Calculated properties

1. aminated monoclinic HfO2(001), with 3.8 bridging NH2 and 3.8 bridging OH per nm², then modified (added HCl: 1.9 per nm²), recoil ejection of HfCl from the surface, one trajectory at a recoil energy of 25.11 eV, collective outward-normal kick to HfCl including bridging ligands, 6 Hf-O and 1 Cl-Hf surface bonds, Hf 3.18 Å below the highest atom, 1.06 nm² cell, 0 K: r2SCAN molecular dynamics (remark: may be off, as the trajectory didn't conserve energy well) potential energy change ΔV at 369.41 fs along the trajectory 18.63 eV, potential energy change ΔV at 423.79 fs along the trajectory 18.31 eV, potential energy change ΔV at 479.97 fs along the trajectory 17.70 eV